MgLa$_{2}$VO$_{6}$ in R-3, neutral vanadium-on-La antisite defect, 30-atom supercell; HISS (remark: doubtful); calculated widest gap near the Fermi level: 3.692 eV